DFT results

| Formula | Space group | Case | Method | Remark | Result |
|---|---|---|---|---|---|
| Al2CaS4 | I422 | - | DFT-r2SCAN | - | hole effective mass mh* harmonically averaged over directions 1.151 mₑ |
| orthorhombic inverse perovskite Ca3SiO | Pnma | ε_biax = +1% in the (010) plane | N12 | doubtful | strain energy per atom 1.521 meV atom⁻¹; average in-plane stress (tensile positive) 1.473 GPa |
| CI2Se4 | Pna21 | - | vdW-DF3-opt2 | doubtful: it relaxed to a cell whose proportions differ from the given one's by over 8% | V/N 29.4 Å³ per atom |
| Ni4La2GeSb3 | P-4m2 | - | DFT-HSE06 | doubtful | DOS near EF (about ±0.2 eV) 0.371 states/eV per atom |